First-principles data

Calculations on an F atom (bonded to 2 Hf of the surface) of reacted MoF6 (split into F4Mo (on Hf and O) and 2 × F (on Hf)) on bare monoclinic HfO2(001) (coverage 0.95 per nm²) with HSE06 ΔSCF on r2SCAN+rVV10 geometries (remark: not checked against measurements; the surface is metastable, as it has a lower form; other products may be lower) yield a chemical shift ΔE_b of the fluorine 1s binding energy relative to fluorine bonded to molybdenum in MoF6 vapour of -3.04 eV.
With rev-vdW-DF2, we obtain for the reaction Rh(EtCp)(cod)* → Rh(cyclo[CH2CH2CHCHCH2CHCHCH])(EtCp)* + H* on Rh(211) precovered with 11.2 H per nm² (1.78 nm² cell, cod: 1,5-cyclooctadiene) (remark: this method missed its lab check on clean surfaces' barriers; the barrier may be too high, as the path starts above the reactants' lowest state) an E_TS relative to the gas-phase reactant of -1.36 eV and an E_TS(covered) − E_TS(clean), both relative to the gas phase of 1.40 eV.
Calculations on the band of the O-H stretch of hydrogen-bonded OH2 bonded to Y (one mode per cell) at the reacting site before the step Y-O-H* + HfCl4 → Y-O-HfCl3* + HCl (earlier: YCp3 binds at O-H and loses Cp as CpH, then H2O replaces the grafted group's Cp with OH, releasing CpH (twice)) on (101)-oriented alpha-cristobalite SiO2 with 4.9 Q3 Si-OH surface sites per nm² (1.6 nm² per periodic cell) with r2SCAN+rVV10 (remark: one OH had gained or lost an atom beforehand, which the equation doesn't show) yield a mean internuclear distance r of the bonds taking part in the stretch of 0.991 angstrom and a hydrogen-bonded H···O separation of 1.70 angstrom.
Calculations on Rh on Ag's site at the 1/2⟨110⟩ edge dislocation in Ag (space group Fm-3m) (Burgers vector 1/2⟨110⟩, line along ⟨112⟩, glide plane (111), one defect per 9.9 Å of line) with DFT-PBEsol yield a bulk value of the shortest Rh bond length of 2.83 angstrom and a Löwdin charge of Rh in the bulk of -0.33 e.
Calculations on an O atom (bonded to 2 In and 1 Zn; 2.22 Å from the defect) at interstitial H (charge -1; as a hydroxyl; nearest metals In at 2.5 Å, Zn at 2.7 Å, Zn at 2.7 Å, In at 3.6 Å and Ga at 3.6 Å) in amorphous InGaZnO4 of low density (4.75 g/cm³) with DFT-r2SCAN (remark: such values missed their lab check; a learned potential made the glass; metals trap two of the electrons, and in HSE06 such forms are almost never as stable as charge +1) yield a ¹⁷O quadrupolar coupling constant C_Q of 5.17 MHz and a η_Q of 0.12.
With DFT-HSE06, we obtain for the N-Si pair (NO–SiAl) in sapphire (aluminium oxide) (charge +1, spin 1/2, about C1 symmetry, nucleus: Al with 5 O at 1.86 to 1.97 Å and 1 N at 1.93 Å, 1.93 Å from the atom with the most spin) (remark: the isotropic part lacks core polarization) a ²⁷Al isotropic hyperfine coupling constant of -20.3 MHz and an axial part b of the aluminum-27 hyperfine interaction (A∥ = A_iso + 2b) of 1.32 MHz.
Calculations on a Ga atom (with a share of the trapped electrons; neighbours O at 1.89, 1.93 and 1.93 Å; nearest metal Zn at 2.51 Å; 1.71 Å from the defect) at an O vacancy (charge 0; the missing O was bonded to 1 Ga and 3 Zn; nearest metals Zn at 1.6 Å, Ga at 1.7 Å, Zn at 2.3 Å, Zn at 2.5 Å and In at 3.2 Å) in non-crystalline In–Ga–Zn oxide with [In]:[Ga]:[Zn] = 3:2:1 with HSE06 on r2SCAN geometries (remark: such values missed their lab check; a learned potential made the glass) yield a gallium-71 quadrupolar coupling C_Q of -16.4 MHz and a η_Q of 0.43.
Calculations on the surface step Mo(PF3)6* → Mo(PF3)5* + PF3* on Si-terminated tetragonal MoSi2(112) with a preadsorbed Cl coverage of 2.4 nm⁻² (slab cell with a surface area of 1.65 nm²) with RPBE//rev-vdW-DF2 yield an E_TS relative to the gas-phase reactant of 2.11 eV and an E_TS(covered) − E_TS(clean), both relative to the gas phase of 0.14 eV.
Calculations on one additional Cl atom incorporated in an amorphous Al60Ti40 matrix (in one cell, at the highest saddle of the easiest endless path, with nearby atoms Ti 2.29, Ti 2.30, Ti 2.32, Al 2.39, Al 2.40 Å away, without zero-point energy) with PBEsol on rescaled r2SCAN geometries (remark: not checked against measurements; the glass itself settled at a site, which makes this unsure; a most stable site has a host atom moved to another place, and a lower one may have been missed; the chain of hops may not join up in DFT; for H in metallic glasses such barriers are mostly above the measured ones; a learned potential made the glass) yield an activation energy for diffusion of 2.28 eV.
Calculations on the N-Si pair (NO–SiY) in bixbyite yttrium(III) oxide (charge +3, C1 symmetry, local vibrational mode: the highest of 5, mainly a stretch of O-N) with DFT-r2SCAN (remark: its lab check passed, but had no case like this) yield an ω_harm of 986 cm-1, a localised-mode wavenumber in the harmonic approximation for ¹⁵N rather than ¹⁴N on the defect's N site of 969 cm-1 and a harmonic LVM frequency with one ¹⁶O located 1.40 Å from the defect N replaced by ¹⁸O of 961 cm-1.
Calculations on an O atom (bonded to 1 In and 3 Zn; 3.47 Å from the defect) at an O vacancy (charge 0; the missing O was bonded to 1 Ga and 3 Zn; nearest metals Zn at 1.5 Å, Ga at 1.6 Å, Zn at 2.0 Å, Zn at 2.7 Å and Zn at 3.5 Å) in non-crystalline In–Ga–Zn oxide with [In]:[Ga]:[Zn] = 1:3:6 with DFT-r2SCAN (remark: not checked against measurements; a learned potential made the glass; with the core hole its sign may differ) yield an O 1s BE shift (initial state only) vs. mean O BE of the defect-free film of -0.06 eV and an O 1s binding energy shift in the initial-state approximation, relative to the same atom without the defect of -0.05 eV.
With r2SCAN+rVV10, we obtain for an O atom (in C2H3O2; bonded to C, and to Sn of the surface) of the adsorbed product of the step OH* + AcOH → OAc* + H2O on hydroxylated rutile SnO2(110) (OH_t 4.7 nm⁻², OH_br 4.7 nm⁻²) (coverage = 0.78/nm2) (remark: the product may have lower forms) an oxygen–carbon bond length of 1.30 angstrom, an O–Sn bond length to the surface of 2.06 angstrom and a vertical offset Δz from the highest non-H atom of the pre-adsorption surface of 0.1 angstrom.
Calculations on the band of the skeletal bend at C bonded to O and Ru (mixed with the skeletal bend at Ru bonded to C and 9 Ru; 4 modes per cell) at the reacting site after the step W(CO)5* → W(CO)4* + CO* (earlier: W(CO)6 dissociates at its bond to CO) on uncovered (0001) face of ruthenium (1.0 nm² per periodic cell) with r2SCAN+rVV10 (remark: such values missed their lab check in r2SCAN+rVV10; the product may have lower forms) yield an ω_harm (intensity-weighted mean) of 429 cm-1.
Calculations on a surface Zr atom (bonded to 6 O, and to N of the adsorbate; 0.9 Å below the adsorbate-free surface's top heavy atom; one of 2 alike) beside intact adsorbed Sn(NMe2)4 on bare monoclinic ZrO2(-111) (coverage 0.75 per nm²) with HSE06 ΔSCF on r2SCAN+rVV10 geometries (remark: its lab check passed, but had no case like this; its calibration, in a metal, may not carry over; less sure, as electrons probably drifted into a level that the hole pulls down; less sure for a transition metal in a compound) yield a Zr 3d5/2 core-level binding energy (CLBE, from the surface's pre-adsorption vacuum level, aligned to one measured peak) of 186.53 eV.
Calculations on the surface step SiIN(C(CH3)(NCH3))(CH3)* → Me-amd* + SiI* on the Ni/Si-terminated NiSi(010) surface (axes b < a < c) (Me-amd: N,N'-dimethylacetamidinate) with harmonic transition-state theory on rev-vdW-DF2 (remark: this method missed its lab check on barriers; the barrier may be too low, as DFT didn't follow the whole path) yield a log10 of the forward rate constant in s⁻¹ at 200 °C of 10.7, a log10 of the forward rate constant in s⁻¹ at 300 °C of 11.0, a log10 of the forward rate constant in s⁻¹ at 400 °C of 11.1 and a log10 k_b (s⁻¹ per site, unit coverages) at 300 °C of 5.8.
Calculations on a substitutional vanadium impurity at the Si site next to interstitial C in 4H-carborundum (4H polytype, charge +3, Cs symmetry, local vibrational mode: the 3rd highest of 4, mostly of atoms other than the defect's C, in a phonon gap) with HSE06 at r2SCAN's lattice (remark: its lab check passed, but had no case like this) yield an ω_harm of 686 cm-1.